Simulation summary

[DFT (r2SCAN)] Zr₃NiPt₂Ga₂Al (Amm2): CIE L* = 78, a* value = 1, yellowness (b*) = 4, colour coordinate C* (CIELAB) = 4
[DFT (r2SCAN)] La₃Zn₄Sn₄ (Immm): density of states at the Fermi energy including spin-orbit interaction = 0.33 per eV per atom
[DFT (r2SCAN)] AgIrF₆ (R-3): C15 = 5.7 GPa
[r2SCAN+rVV10] KEuGeS₄ (P2₁): average Bader charge of K = 0.85 e, average Bader charge of Eu = 1.79 e, average Bader charge of Ge = 1.40 e, average Bader charge of S = -1.01 e